First-principles data

The (0 1 0) surface plane of YScN2 (C2/m) (5.0 Å film) was studied in PET-MAD-S 1.6 (machine-learned potential), where its E_surf equals 2.77 J/m2.